Calculated properties

Compound  Symmetry  System  Theory  Relative contribution of acoustic phonons to the resistivity for conduction electrons, to the nearest 5 per cent [%]  n-type density-of-states effective mass from HSE06 bands [m_e]
RbInTe2  I4/mcm  carriers: electrons  PBEsol, with HSE06's band energies  0.0  0.30